Computed values

## rhombohedral Al$_2$LuLaO$_6$ in R3, no. 146, (0001) plane strained biaxially by +1%, remaining dimensions unchanged
optB88-vdW results
remark: doubtful
hole conductivity effective mass (directional harmonic mean): 1.006 m_0

## cubic As (arsenic) in Im$\bar{3}$m, no. 229, under 0.5 GPa
PBE results
density of states at the Fermi level: 0.545 states/eV per atom
mean Fermi velocity ⟨v$_F$⟩: 14.34 10⁵ m/s